Compound & Space group & Theory & Fermi-level density of states [per eV per atom] \\
\hline
Ca2IrAu3Ga4 & P-4m2 & DFT-r2SCAN & 0.32 \\
MgPd4Ga3 & R-3m & DFT-r2SCAN & 0.30 \\
BaLa5Bi6 & C2/m & r2SCAN+rVV10 & 0.44 \\
Zr2Zn7 & R-3m & DFT-r2SCAN & 0.49 \\
NiRhVS4 & Imma & DFT-r2SCAN & 0.55 \\
La3Pd4Ga2 & C2/m & DFT-r2SCAN & 0.59 \\
Mg3PdSn & Pmma & DFT-r2SCAN & 0.28 \\
Hf2Ni3Zn2 & R-3m & DFT-r2SCAN & 0.43 \\
NiIr & P-6m2 & DFT-r2SCAN & 1.16 \\
Sc4SiSb & P2_1/m & DFT-r2SCAN & 0.68 \\
MnNi4Sb & C2/m & DFT-r2SCAN & 0.50 \\
Sc5Ge2Te2 & Cmce & DFT-r2SCAN & 0.68 \\
Ta6CoRh5 & Immm & DFT-r2SCAN & 0.76 \\
Cr6CN2 & P-31m & DFT-r2SCAN & 0.37 \\
La4Ru2Ag5 & P2/m & DFT-r2SCAN & 0.52 \\
TiNi9As2 & P4/mmm & DFT-r2SCAN & 0.60 \\